1. TaNbN2 (P3m1): DFT-PBEsol formation energy -0.92 eV/atom